{"compound": "CuMgPd2", "space_group": "I4/mmm", "system": "pair: Cu Pd", "method": "PET-MAD, in a cluster expansion on structures that the potential relaxed and DFT didn't", "remark": "or higher", "temperature of complete disorder from a cluster expansion fitted to a machine-learned potential [K]": 4000}